Simulation summary

ZrRhPdAu in Pmmm, neutral Au vacancy, 32-atom cell, from the pure elements
functional: r2SCAN+SOC
remark: doubtful: it includes the strain energy of another functional's geometry
formation enthalpy: 1.8 eV

Ca₄PrB₃O₁₀ in Cm, monoclinic, neutral vacant B site (VB) (site 1 of 2), 36-atom cell, from the pure elements
functional: mBEEF
remark: doubtful: it includes the strain energy of another functional's geometry
formation enthalpy: 7.9 eV

Y2Rh3PdIn2 in P3m1, neutral In-on-Y antisite (next to 6 In, 3 Pd and 5 Rh), 32-atom cell, from the pure elements
functional: DFT (r2SCAN)
formation enthalpy: 1.4 eV

Pb₇S₂Se₃Te₂ in P1̄, triclinic, neutral Li interstitial (Liᵢ), 28-atom cell, from the pure elements
functional: PET-OMAD-S (machine-learned potential)
formation enthalpy: -0.8 eV

ordered SnSe₀.₂₅Te₀.₇₅ in Cmmm, orthorhombic, neutral vacant Se site (VSe), 32-atom cell, from the pure elements
functional: r2SCAN+SOC
formation enthalpy: 2.4 eV

barium metavanadate (BaV₂O₆) in C2/m, monoclinic, neutral vacant vanadium site (Va_V), 27-atom cell, from the pure elements
functional: DFT (PBEsol)
formation enthalpy: 10.9 eV

ZrNb₂C₃ in Immm, orthorhombic, neutral N interstitial (Nᵢ), 30-atom cell, from the pure elements
functional: r2SCAN+SOC
remark: doubtful: it includes the strain energy of another functional's geometry
formation enthalpy: 3.1 eV

TaTi₂C₂Si in P3̄m1, trigonal, neutral C self-interstitial (Cᵢ), 48-atom cell, from the pure elements
functional: DFT (PBEsol)
formation enthalpy: 0.9 eV